DFT results

With the RPA on the volume (on r2SCAN's orbitals), we obtain for SrB2O5H2 (P2_1/c, #14) a volume in the random-phase approximation of 8.78 A^3/atom.
Calculations on AlCoNa2O4 (P2/c, #13) with the RPA on the volume (on PBEsol's orbitals) yield a volume in the random-phase approximation of 9.50 A^3/atom.
With the RPA on the volume (on r2SCAN's orbitals), we obtain for AgCs (Pm-3m, #221) a volume in the random-phase approximation of 42.51 A^3/atom.
With the RPA on the volume (on r2SCAN's orbitals), we obtain for Ga2GeO5 (Pnnm) a volume in the random-phase approximation of 12.26 A^3/atom.